Computed values

Q: What does PBEsol give for a (110)-oriented Au1 Bi1 Se3 Sr1 surface (space group P21/m, monoclinic) (10.8 Å thick film)?
A: The VBM depth below vacuum is 4.8 eV.

Q: What does PBEsol give for a (010) surface slab of chromium(III) oxide (Cr2O3) (slab thickness of about 8 Å) (remark: not the ground state)?
A: The VBM depth below vacuum is 4.0 eV.

Q: What does HSEsol give for a (010) surface slab of Ba1 P1 Zn1 (thickness: approx. 12 Å, indexing: ordered cell, substitution: Cd for outermost Zn)?
A: The VBM depth below vacuum is 3.2 eV.

Task: estimate the HSE06 result for the (110) surface plane of zirconium dioxide (ZrO2) (space group Pca21, orthorhombic) (10.9 Å thick film).
Answer: VBM depth below vacuum 6.6 eV

Task: estimate the LDA result for a (010)-oriented As1 Ga4 N1 P2 surface (space group Cm, monoclinic) (3.7 Å thick film).
Answer: VBM depth below vacuum 5.9 eV

Q: What does PBEsol give for a (010)-oriented Cd1 Hg1 Se2 surface (space group Cm, monoclinic) (10.8 Å thick film)?
A: The VBM depth below vacuum is 5.4 eV.

Q: What does HSE06 give for the (010) surface plane of cesium tribromide (CsBr3) (space group Pnma, orthorhombic) (9.8 Å thick film)?
A: The VBM depth below vacuum is 6.9 eV.

Task: estimate the r2SCAN result for a (101)-oriented Br2 Cl4 K2 S1 surface (space group I4/m, tetragonal) (17.0 Å thick film).
Answer: VBM depth below vacuum 6.5 eV